Within r2SCAN+rVV10, EuZrI6 (C2/c) is found to have an absolute value of eQV_zz/h at the zirconium nucleus of 5.18 MHz and a Zr NQR frequency ν_NQR (highest line) of 1.46 MHz.